Calculated properties

BaCuO2 (P3_121) was studied in HSE06, where its computed energy gap equals 1.7 eV.

Within HSE06, RbLiGaF6 (Imma) is found to have a computed energy gap of 1.1 eV.

HoBiCd2O6 (R3) was studied in HSE06 (remark: 4f levels left out), where its computed energy gap equals 2.5 eV.

Within HSE06, LaYCu2O4 (P-3m1) is found to have a computed energy gap of 3.9 eV.

AgCoMnCl6 (P-31c) was studied in r2SCAN+U, where its computed energy gap equals 0.0 eV.

Within HSE06, ZrRuRhGa (F-43m) is found to have a computed energy gap of 0.0 eV.

Within r2SCAN, La3Al2 (Immm) is found to have a computed energy gap of 0.0 eV.

MgCdSnO4 (Imma) was studied in HSE06, where its computed energy gap equals 3.2 eV.